DFT (LDA) run on bilayer of α-In2Se3-type Al2Te3 (fourfold side down) on α-In2Se3-type Al2Te3 (fourfold side up) in AcBbA BaAcB stacking, stacking written from the bottom layer up, anion sites capitalized (remark: not checked against measurements) finished: interlayer distance between facing atomic planes = 3.404 Å, interlayer shear frequency ω_S in the rigid-layer model = 11.6 1/cm, ω_LBM (rigid layers) = 21.6 1/cm
DFT (LDA) run on a bilayer of SnSSe (Se-Sn-S from the bottom) on SnS2 in AbC AbC stacking, sites lettered from the bottom, anions in capitals, strained to a common lattice (remark: not checked against measurements) finished: interlayer distance between facing atomic planes = 2.796 Å, electrostatic potential of the top vacuum region relative to the bottom one = -159.4 mV, interlayer shear frequency ω_S in the rigid-layer model = 22.6 1/cm, ω_LBM (rigid layers) = 32.4 1/cm
r2SCAN+rVV10 run on parallel bilayer of Bi2Te3 in AbCaB AbCaB stacking, stacking written from the bottom layer up, anion sites capitalized finished: interlayer distance between facing atomic planes = 3.222 Å, interlayer shear frequency ω_S in the rigid-layer model = 8.5 1/cm, ω_LBM (rigid layers) = 17.3 1/cm
rev-vdW-DF2 run on a parallel bilayer of MoSi2N4 in AbBcBbA BcCaCcB stacking, at -4% biaxial strain, sites lettered from the bottom, anions in capitals (remark: not checked against measurements) finished: interlayer distance between facing atomic planes = 2.990 Å, electrostatic potential of the top vacuum region relative to the bottom one = 85.2 mV, interlayer shear frequency ω_S in the rigid-layer model = 15.4 1/cm, ω_LBM (rigid layers) = 32.3 1/cm, interlayer electrostatic potential difference (top minus bottom, averaged over each layer's atoms) = 82.8 mV
DFT (LDA) run on an antiparallel bilayer of CdI2-type ZnBr2 on PtSe2 in AbC AcB stacking, sites lettered from the bottom, anions in capitals, strained to a common lattice (remark: not checked against measurements) finished: interlayer distance between facing atomic planes = 3.031 Å, electrostatic potential of the top vacuum region relative to the bottom one = 298.6 mV, interlayer shear frequency ω_S in the rigid-layer model = 14.5 1/cm, ω_LBM (rigid layers) = 25.6 1/cm
rev-vdW-DF2 run on AbA BcB-stacked Janus bilayer WSSe (S-W-Se/Se-W-S), ε_xx = ε_yy = -2%, atomic planes listed from the bottom, A/B/C for anions and a/b/c for cations (remark: not checked against measurements; sensitive to the choice of valence shells) finished: interlayer distance between facing atomic planes = 3.264 Å
DFT (LDA) run on a parallel bilayer of GaSe-type InTe in AbbA BccB stacking, sites lettered from the bottom, anions in capitals (remark: not checked against measurements) finished: interlayer distance between facing atomic planes = 3.065 Å, electrostatic potential of the top vacuum region relative to the bottom one = -56.1 mV, interlayer shear frequency ω_S in the rigid-layer model = 14.2 1/cm, ω_LBM (rigid layers) = 22.6 1/cm, interlayer electrostatic potential difference (top minus bottom, averaged over each layer's atoms) = -58.8 mV